[GGA-PBE] RbBiO2 (C2/c): formation energy = -1.34 eV/atom
[DFT-LDA] silica (Imma), V_O× center (site 1 of 3), 36-atom cell, O-rich (remark: doubtful: it includes the strain energy of another functional's geometry): formation energy = 5.67 eV